Task: estimate the G₀W₀@r2SCAN + r2SCAN relaxation energies result for Re$_{\mathrm{Ga}}$ in AlAs$_{8}$Ga$_{7}$ (F$\bar{4}$3m, no. 216) (an ordered alloy, on the 4a site with 4 As neighbours at a mean 2.46 Å) (remark: spin-orbit coupling matters here, and is left out; less sure for a partly filled d or f shell; not converged with the cell's size; not checked against measurements).
Answer: (+1/0) charge transition level above the VBM 0.40 eV

Q: What does DFT (r2SCAN) give for interstitial I (I$_{\mathrm{i}}$) diffusion in Pd (Fm$\bar{3}$m, no. 225) (at the highest saddle for diffusion in three dimensions, I next to 8 Pd, host Pd displaced off the lattice sites) (remark: run without spin, though r2SCAN would give the crystal moments)?
A: The Bader charge on I is 0.54 e and the I Bader volume is 16.6 Å3.

Q: What does PBEsol on r2SCAN+rVV10 geometries give for a free-standing (101)-oriented anatase TiO$_{2}$ film (I41/amd, 6 cation layers thick) (2×1 cell, bare, doped with 2 N for O and 1 O vacancy per 39 Å² cell, dopants in the outermost cation layer) (remark: not checked against measurements)?
A: The N solution energy E$_{sol}$ (NH$_{3}$ as source, H$_{2}$O as by-product) is 2.318 eV per N and the Δ(E$_{vac}$,near − E$_{vac}$,far) on doping (faces near to and far from the dopants) is -0.76 eV.

Q: What does r2SCAN on r2SCAN+rVV10 geometries give for a C atom (in C16H40N4Ta, which has no bond to the surface; bonded to N and 3 C) of reacted Ta(NtBu)(NEt2)3 (turned into C16H40N4Ta (with H from the slab, with no bond to the surface)) on (0001) surface of β-Si$_{3}$N$_{4}$ with OH and NH coverages of 6.0 and 6.0 nm⁻² (coverage 0.67 per nm²) (remark: the surface is metastable, as it has a lower form; other products may be lower)?
A: The ground-state Bader charge of C is 0.49 e, the Bader charge on C in the core-hole state, including the charge of the hole is -0.66 e and the extra electrons in the adsorbate's Bader volumes with the core hole relative to the ground state (overestimate of charge transfer) is 0.05.